r2SCAN meta-GGA predicts that RaPb2AtF5 (space group P4/nmm) has a Bader partial charge averaged over Ra sites of 1.78 e, a Bader partial charge averaged over Pb sites of 1.46 e, a Bader partial charge averaged over At sites of -0.61 e and a Bader partial charge averaged over F sites of -0.82 e.